DFT results

| Crystal | Symmetry | Functional | Computed optical absorption onset relative to Eg [eV] | Direct absorption edge (α = 10 μm⁻¹) [eV] | Coefficient of direct absorption for 589 nm light [per μm] | Ideal solar cell efficiency η (thickness L = 0.5 μm, direct absorption) [%] |
|---|---|---|---|---|---|---|
| monoclinic Rb2Na2ThTe4 | C2/m | r²SCAN+rVV10 shifted to the HSE06 gap | 0.24 | 2.98 | 0.11 | 15.2 |